Calculated properties

Formula  Case  Theory  Remark  Initial-state Hf 4f binding energy shift relative to the same atom in the defect-free structure [eV]
monoclinic HfO2(001) on amorphous SiO2  Hf atom (bonded to 6 O at 2.04 to 2.17 Å; 2.2 Å from the defect's centre; 6.2 Å into the monoclinic HfO2 from the other interface) at an O vacancy (charge +1; spin moment 1 μB; 5.9 Å into the monoclinic HfO2 from the interface) in a stack  PBEsol ΔSCF on HSE06 geometries  atoms' shifts narrowly missed their lab check; one small model of the interface; the frozen core made Hf's shifts 21% too large in test molecules  0.33